[rMGGAC] C2ClCsN2Ni [I4/mmm, tetragonal]: maximum spin magnetic moment on a single atom = 1.670 μ_B
[r2SCAN] LaPPd [P6_3/mmc, hexagonal], (11-20) surface plane, 6.3 Å thick layer: surface formation energy = 1.34 J m-2